First-principles data

CsCa4As3 [P4/mmm]; PET-OMAD-S (machine-learned potential); volume: 34 Å³ per atom